Calculated properties

crystal & symmetry & method & remark & net spin moment [μB/atom] \\
\hline
InSBr & R3m & HSE06+D3 & - & 0.00 \\
hexagonal Cu$_3$In & P6$_3$/mmc & DFT-r2SCAN & - & 0.00 \\
hexagonal Hf$_2$Zr$_6$B$_5$AsN$_4$ & P6$_3$/mmc & DFT-r2SCAN & - & 0.00 \\
BaZn(PO4)F & Pna21 & DFT-r2SCAN & - & 0.00 \\
cubic CdTe$_2$ & Pa-3 & r²SCAN+rVV10 & - & 0.00 \\
monoclinic Ni$_{26}$Bi$_{15}$S$_{16}$ & Pm & DFT-r2SCAN & the magnetic order is undecided & 0.01 \\
rhombohedral Ta$_2$CBi$_2$ & R-3m & r²SCAN+rVV10 & - & 0.00 \\
orthorhombic HfGeSi & Cmcm & DFT-PBEsol & - & 0.00 \\
hexagonal NaY$_7$C$_4$ & P-6m2 & DFT-r2SCAN & the magnetic order is undecided & 0.02 \\
rhombohedral Zr$_3$N$_2$S$_2$ & R-3m & r²SCAN+D4 & - & 0.00 \\
CuSbSe & Cm & DFT-r2SCAN & - & 0.00 \\
cubic Fe$_{13}$Si$_3$ & Pm-3m & DFT-r2SCAN & - & 1.95 \\
rhombohedral Sn$_3$Sb$_2$SeI$_4$ & R3m & r²SCAN+rVV10 & - & 0.00 \\
orthorhombic TlLaO$_3$ & Pnma & DFT-r2SCAN & - & 0.00 \\
tetragonal LaAlN$_2$ & P4/nmm & DFT-r2SCAN & - & 0.00 \\
trigonal In$_3$Se$_4$ & P-3m1 & r²SCAN+rVV10 & - & 0.00 \\
tetragonal Cs$_2$CaI$_4$ & I4/mmm & r²SCAN+rVV10 & - & 0.00 \\
tetragonal Zr$_4$Si$_5$Se$_3$ & P4mm & DFT-PBEsol & - & 0.00 \\
LiNbN2 & I-42d & DFT-r2SCAN & - & 0.00 \\
VWMn2Fe2AlSi & P-4m2 & DFT-r2SCAN & - & 0.00 \\
triclinic Li$_3$EuNb$_{20}$O$_{31}$N & P1 & DFT-r2SCAN & the magnetic order is undecided & 0.09 \\
monoclinic BaPbS$_2$ & P2$_1$/c & r²SCAN+rVV10 & - & 0.00 \\
rhombohedral NiCoO$_2$ & R-3m & r²SCAN+U & - & 0.25 \\
tetragonal LiBaPd & P4/nmm & DFT-r2SCAN & - & 0.00 \\
tetragonal CsSrSb & P4/nmm & HSE06+D3 & - & 0.00 \\
Hf17Ge18 & Cmcm & DFT-r2SCAN & - & 0.00 \\
monoclinic RbHfAsS & P2$_1$/m & DFT-r2SCAN & - & 0.00 \\
Mg9NiAg6 & Pm-3m & DFT-r2SCAN & - & 0.00 \\
orthorhombic Cu$_2$GeO$_3$ & Pma2 & DFT-r2SCAN & - & 0.00 \\
monoclinic ZnBe$_4$S$_5$ & P2$_1$ & DFT-r2SCAN & - & 0.00 \\
tetragonal In$_{31}$MoO$_{32}$ & P4mm & DFT-r2SCAN & the magnetic order is undecided & 0.05 \\
NaCl-type yttrium monoselenide & - & DFT-r2SCAN & - & 0.00 \\